{"formula": "β-silicon nitride", "case": "substitutional Mn on the Si site (Mn(Si)), spin state with total moment 4 μB for defect charge -1 and 5 μB for defect charge -2", "xc": "HSE06", "remark": "such values missed their lab check", "E(q = -1, Req of q = -2) − E(q = -1, Req of q = -1) [eV]": 0.81, "Huang-Rhys parameter for charge state -1, from the relaxed geometry of charge state -2": 10, "effective vibrational energy ħΩ of the charge -1 state along the -1/-2 configuration coordinate [meV]": 72, "E(q = -2, Req of q = -1) − E(q = -2, Req of q = -2) [eV]": 0.82, "Huang-Rhys parameter for charge state -2, from the relaxed geometry of charge state -1": 11, "effective vibrational energy ħΩ of the charge -2 state along the -1/-2 configuration coordinate [meV]": 67}
{"formula": "silicon-I", "case": "substitutional Cr impurity (Cr(Si)), spin state with total moment 2 μB for defect charge 0 and 3 μB for defect charge -1", "xc": "HSE06", "remark": "may be a broken-symmetry spin state; such values missed their lab check", "E(q = 0, Req of q = -1) − E(q = 0, Req of q = 0) [eV]": 0.16, "Huang-Rhys parameter for charge state 0, from the relaxed geometry of charge state -1": 10, "effective vibrational energy ħΩ of the charge 0 state along the 0/-1 configuration coordinate [meV]": 16, "E(q = -1, Req of q = 0) − E(q = -1, Req of q = -1) [eV]": 0.14, "Huang-Rhys parameter for charge state -1, from the relaxed geometry of charge state 0": 9.6, "effective vibrational energy ħΩ of the charge -1 state along the 0/-1 configuration coordinate [meV]": 15}
{"formula": "monoclinic HfO2", "sg": "P21/c", "case": "Cr on Hf's site, net spin 3 μB at charge -1 and 4 μB at charge -2", "xc": "r²SCAN", "remark": "such values missed their lab check", "E(q = -1, Req of q = -2) − E(q = -1, Req of q = -1) [eV]": 2.06}
{"formula": "α-quartz silica", "case": "substitutional F on the O site (F(O)), spin state with total moment 0 μB for defect charge +1 and 1 μB for defect charge 0", "xc": "HSE06", "remark": "one charge is never the lowest (negative U); from an extrapolated curve; such values missed their lab check", "E(q = 0, Req of q = +1) − E(q = 0, Req of q = 0) [eV]": 3.71}
{"formula": "4H-silicon carbide", "case": "complex formed by the Si vacancy and substitutional B on the Si site (V(Si)–B(Si)), Si(h)–Si(h) pair, M = 2 μB (q = -1), M = 3 μB (q = -2), metastable at q = -1", "xc": "HISS", "remark": "may be a broken-symmetry spin state; the spin is unsure; the pair isn't bound at some charges; such values missed their lab check", "E(q = -1, Req of q = -2) − E(q = -1, Req of q = -1) [eV]": 0.28, "Huang-Rhys parameter for charge state -1, from the relaxed geometry of charge state -2": 4.3, "effective vibrational energy ħΩ of the charge -1 state along the -1/-2 configuration coordinate [meV]": 53, "E(q = -2, Req of q = -1) − E(q = -2, Req of q = -2) [eV]": 0.27, "Huang-Rhys parameter for charge state -2, from the relaxed geometry of charge state -1": 4.2, "effective vibrational energy ħΩ of the charge -2 state along the -1/-2 configuration coordinate [meV]": 51}
{"formula": "IGZO", "sg": "P2/m", "case": "complex formed by the O vacancy and substitutional Si on the Ga site (V(O)–Si(Ga)), ordered-cation cell, O site, neighbours 1 Ga + 3 In, d_avg = 2.15 Å, M = 1 μB (q = +2), M = 0 μB (q = +1), metastable at q = +1", "xc": "DD-r2SCAN", "remark": "one charge is never the lowest (negative U); the pair isn't bound at some charges; such values missed their lab check", "E(q = +2, Req of q = +1) − E(q = +2, Req of q = +2) [eV]": 1.04, "Huang-Rhys parameter for charge state +2, from the relaxed geometry of charge state +1": 43, "effective vibrational energy ħΩ of the charge +2 state along the +2/+1 configuration coordinate [meV]": 20, "E(q = +1, Req of q = +2) − E(q = +1, Req of q = +1) [eV]": 0.73, "Huang-Rhys parameter for charge state +1, from the relaxed geometry of charge state +2": 26, "effective vibrational energy ħΩ of the charge +1 state along the +2/+1 configuration coordinate [meV]": 21}
{"formula": "monoclinic zirconia", "case": "O vacancy (V(O)), on O bonded to 3 Zr at 2.09 Å on average, magnetization 0 μB per cell at charge +2 and 1 μB per cell at charge +1", "xc": "r²SCAN", "remark": "such values missed their lab check", "E(q = +2, Req of q = +1) − E(q = +2, Req of q = +2) [eV]": 1.07, "Huang-Rhys parameter for charge state +2, from the relaxed geometry of charge state +1": 28, "effective vibrational energy ħΩ of the charge +2 state along the +2/+1 configuration coordinate [meV]": 32, "E(q = +1, Req of q = +2) − E(q = +1, Req of q = +1) [eV]": 1.02, "Huang-Rhys parameter for charge state +1, from the relaxed geometry of charge state +2": 26, "effective vibrational energy ħΩ of the charge +1 state along the +2/+1 configuration coordinate [meV]": 32}
{"formula": "alpha-alumina", "sg": "R-3c", "case": "C at an interstitial site (C(i)), total magnetic moment 1 μB for q = +1 and 0 μB for q = 0, metastable configuration at q = +1", "xc": "HSE06", "remark": "one charge is never the lowest (negative U); such values missed their lab check", "E(q = +1, Req of q = 0) − E(q = +1, Req of q = +1) [eV]": 1.44, "Huang-Rhys parameter for charge state +1, from the relaxed geometry of charge state 0": 18, "effective vibrational energy ħΩ of the charge +1 state along the +1/0 configuration coordinate [meV]": 74, "E(q = 0, Req of q = +1) − E(q = 0, Req of q = 0) [eV]": 1.50, "Huang-Rhys parameter for charge state 0, from the relaxed geometry of charge state +1": 19, "effective vibrational energy ħΩ of the charge 0 state along the +1/0 configuration coordinate [meV]": 73}
{"formula": "beta-Ga2O3", "sg": "C2/m", "case": "interstitial C, net spin 1 μB at charge +1 and 0 μB at charge 0, in a metastable form at charge +1", "xc": "HISS", "remark": "one charge is never the lowest (negative U); such values missed their lab check", "E(q = +1, Req of q = 0) − E(q = +1, Req of q = +1) [eV]": 1.35, "Huang-Rhys parameter for charge state +1, from the relaxed geometry of charge state 0": 31, "effective vibrational energy ħΩ of the charge +1 state along the +1/0 configuration coordinate [meV]": 38, "E(q = 0, Req of q = +1) − E(q = 0, Req of q = 0) [eV]": 1.46, "Huang-Rhys parameter for charge state 0, from the relaxed geometry of charge state +1": 31, "effective vibrational energy ħΩ of the charge 0 state along the +1/0 configuration coordinate [meV]": 43}